DFT results

Compound & Symmetry & System & Method & Remark & Result \\
\hline
ZnSnSb$_{2}$ & I$\bar{4}$2d & +2.4% biaxial strain in the (001) plane, other dimensions held & SevenNet-0 (machine-learned potential) & - & energy relative to the unstrained cell 9.807 meV/atom; mean in-plane stress, positive in tension 1.884 GPa \\
alpha-NaVO$_{3}$ & C2/c & -0.5% biaxial strain in the (100) plane & GGA-PBEsol & doubtful & hole mass (harmonic mean over directions) 4.215 m_e \\
CdZnS2 & P3m1 & -3% biaxial strain in the (11-20) plane, other dimensions held & PET-OMAD-S (machine-learned potential) & - & lowest optical phonon at the zone centre (negative if imaginary) 41.99 cm⁻¹ \\
CoNiGeSi & Pm & - & LAK & - & calculated band gap 0.00 eV \\